When PtCuAl₃ [P3m1, no. 156] is calculated with DFT-PBEsol, the mean density of states in a window of roughly ±0.2 eV centred on E_F is 0.202 states/eV per atom.
We ran DFT-PBE on a 2D form of Ge₂Sb₂S₅ (in the unit cell of Ge₂Al₂S₅) and found that its mean density of states in a window of roughly ±0.2 eV centred on E_F is 0.082 states/eV per atom.
When TeSe₅ [C2, no. 5] (+2.4% (001) biaxial strain) is calculated with PBE+D3(BJ), the unit cell dimension a is 14.48 Å, the cell length b is 8.375 Å, the unit-cell edge length c is 5.201 Å, the density is 5.501 g/cm3, the average nearest-neighbor distance ⟨d_NN⟩ is 2.477 Å and the distance from tellurium to the closest atom in its first coordination shell is 2.611 Å.
When Mo₆Mn₆P₇ [P-6, no. 174] is calculated with DFT-PBE, the formation enthalpy is -0.51 eV atom⁻¹.
We ran DFT-r2SCAN on Sc2InAlO6 [R3] and found that its mean atomic volume is 11.1 Å^3/atom.
When ordered Si₀.₅Ge₀.₅O₂ [Pnc2, no. 30] is calculated with LAK (remark: doubtful: it includes the strain energy of another functional's geometry), the formation enthalpy is -2.30 eV atom⁻¹.
We ran PET-OMat-S (machine-learned potential) on PbSi₅C₆ [P3m1, no. 156] (remark: without LO-TO splitting) and found that its highest optical phonon frequency at Γ is 918 cm^-1.
When PtBi2 [P-3m1] (started as P-3m1) is calculated with DFT-PBE, the mean density of states in a window of roughly ±0.2 eV centred on E_F is 0.642 states/eV per atom and the ΔE relative to Pa-3 is 43.35 meV per atom.